[PBEsol] tetragonal Cd3Sn2SeTe4 (I4mm): formation enthalpy = -0.30 eV per atom
[mBEEF] tetragonal Cd4S3Se (I4/mmm): formation enthalpy = -0.55 eV per atom